Formula  Symmetry  Case  Method  z − z(unrelaxed step edge) [Å]  Δx from the unrelaxed step edge (+x towards the lower terrace) [Å]  Shortest C-Ir interatomic distance [Å]
iridium (Ir)  Fm-3m, no. 225  adsorbed atomic C on the (111) surface, C adsorbed in a threefold fcc hollow at the close-packed B step (triangular microfacet), coordinated to 2 Ir in the terrace and 1 at the step base, one adsorbate every 8.1 Å along the step, unreconstructed stepped (332) with 12.5 Å wide terraces  DFT (PBEsol)  -0.99  2.43  1.96